Computed values

[r2SCAN+D3(BJ)] Sn2S3Se in P3m1: calculated band gap = 0.00 eV
[TPSS] willemite-II Si3N4 in I-43d, at 3 GPa: calculated band gap = 4.15 eV [experiment: Si3N4 (amorphous) at ambient pressure: band gap = 5.0 eV (approximate value)]